r²SCAN run on potassium molybdate (K2MoO4) in C2/m, No. 12, (11-1) surface finished: γ_surf = 0.3 J m-2
HSE run on HfPb3O8 in P2, No. 3 finished: E_f = -1.4 eV atom⁻¹
r²SCAN run on SnTi3Mn2O12 in P-42_1m, No. 113 finished: D_calc = 5.06 g/cm3, signed distance to the hull of all other phases (positive above) = 37 meV atom⁻¹, cohesive energy per atom = 5.82 eV atom⁻¹
r²SCAN run on Hf2PbCs2O6 in P2_1/c, No. 14 finished: mean atomic volume = 19 Å³/atom
r²SCAN run on Ni2PtGa3 in P212121, (100) surface, no spin finished: work function Φ = 4.5 eV
r2SCANh run on ordered Sc2Te0.5S2.5 in C2, No. 5 finished: E_f = -2.0 eV atom⁻¹
r²SCAN run on Sn8BePd39Sc7Si in Imm2, No. 44, (011) surface finished: γ_surf = 1.4 J m-2
r2SCAN+rVV10 run on IrBaO5 in P-1, No. 2 finished: rigidity modulus = 32 GPa, elastic modulus (E) = 83 GPa
r²SCAN run on WTa2TiP4 in Pmm2, No. 25, (013) surface finished: γ_surf = 2.2 J m-2
r²SCAN run on Hf2ThN3 in P-3m1, No. 164 finished: ⟨γ⟩_Wulff = 1.63 J m-2, percentage area of the main crystallographic form in the equilibrium habit = 79 %, flatness of the Wulff polyhedron = 1, elongation of the equilibrium crystal shape = 1.05, sphericity of the equilibrium crystal shape = 0.85, formation energy ΔEf for a 5 nm crystallite = -1.648 eV atom⁻¹
r²SCAN run on barium iridate (BaIrO3) in Pnma, No. 62 finished: site magnetic moment (max.) = 0.17 μB, saturation magnetic polarisation Js = 0.06 T, magnitude of the spin polarization at the Fermi level = 48 %; vs measured: BaIrO3 (9R, C2/m): saturation moment per atom = 0.006 μB (single crystal, weak ferromagnetism, approximate, below Tc)
r2SCAN+rVV10 run on Nb2KrF12 in C2/m, No. 12 finished: D_calc = 3.58 g/cm3, cohesive energy per atom = 4.31 eV atom⁻¹
r²SCAN run on W4Cu2O13 in P-1, No. 2, (001) surface, on: cation finished: Ead of CO on a metal(loid) cation = -1.00 eV, Ead of H2O on a metal(loid) cation = -1.05 eV, relative energy of adsorption ΔEad(CO) − ΔEad(H2O) at a surface metal or metalloid ion = 0.05 eV
r²SCAN run on Zr2Co3Ir in R-3m finished: site magnetic moment (max.) = 1.66 μB, saturation magnetic polarisation Js = 0.51 T, magnitude of the spin polarization at the Fermi level = 20 %, E(lowest non-FM order) − E(FM) = 31 meV per magnetic atom
r2SCAN+U run on CrSb2O6 in C2/c, No. 15 finished: compression modulus = 165 GPa
r²SCAN run on sodium pyrosulfate (Na2S2O7) in P-1, No. 2 finished: EST(h⁺) = 1.17 eV, depth of the in-gap state of the self-trapped hole = 2.76 eV, STH level depth on oxygen = 2.76 eV
r²SCAN run on CaRe9Ru50 in P-62m finished: computed band gap Eg = 0.0 eV
r2SCAN, with faces that a learned potential relaxed and DFT didn't run on B3AsO6 in P2_12_12_1, No. 19 finished: 5 nm particle formation energy from slabs optimized with a machine learning potential rather than DFT = -2.168 eV atom⁻¹
r²SCAN run on SnIn3Ni4O12 in R3, No. 146 finished: mean atomic volume = 11 Å³/atom
HSE run on Al3InLa6Se14 in P3, No. 143 finished: computed smallest valence-to-conduction band separation at the same k-point = 1.23 eV, computed energy gap including spin-orbit interaction = 1.13 eV
G0W0 with spin-orbit coupling run on In5O6HCl4 in P2_1/m, No. 11 finished: computed band gap Eg = 4.3 eV
r²SCAN run on Bi2TaTi5 in P4/mmm, No. 123 finished: compression modulus = 119 GPa
RPBE run on WC-type chromium monocarbide, (11-21) surface finished: energy of oxygen adsorption with the revised Perdew–Burke–Ernzerhof (RPBE) functional = -1.12 eV, energy of nitrogen adsorption with the revised Perdew–Burke–Ernzerhof (RPBE) functional = -0.84 eV, difference in energy of adsorption (N minus O) at the GGA-RPBE level = 0.28 eV
r²SCAN run on CuAuO2 in R-3m finished: mean atomic volume = 12 Å³/atom
HSE run on CsGe3P3 in C2/m, No. 12 finished: computed smallest valence-to-conduction band separation at the same k-point = 1.82 eV
r2SCANh run on Mo6La3PbO24 in P1, No. 1 finished: computed band gap Eg = 2.1 eV
r²SCAN run on Bi3Ca2Sr2K3F20 in Cmm2, No. 35 finished: magnetic moment = 0.0 μB per atom
r²SCAN run on KBa3Sr4Ir4Ta4O24 in P-42m finished: E_f = -2.6 eV atom⁻¹
r²SCAN run on Co5Ge in Cmme finished: E_f = 0.0 eV atom⁻¹
r2SCAN+rVV10 run on K2PbSnI2Cl4 in P21/c, (001) surface finished: γ_surf = 0.2 J m-2
r2SCAN, with faces that a learned potential relaxed and DFT didn't run on Bi2Si4O11 in P4_2/m, No. 84 finished: 5 nm particle formation energy from slabs optimized with a machine learning potential rather than DFT = -2.382 eV atom⁻¹
r²SCAN run on Zr4Hf3Au2N6 in R-3m, No. 166 finished: mean atomic volume = 13 Å³/atom